First-principles data

r2SCAN+rVV10 run on a-Si3N4 with an areal density of 4.3 per nm² for NH2 and 4.3 per nm² for NH, reaction N-H* + EtI → N-C2H5* + HI (EtI = iodoethane), cell footprint 1.16 nm² (remark: this method missed its lab check on barriers; its edge-sharing tetrahedra may be unusually reactive; one patch of a glass that a learned potential made; the slab has a lower form) finished: activation barrier from the adsorbed state = 1.23 eV, saddle-point energy relative to the isolated reactants = 0.63 eV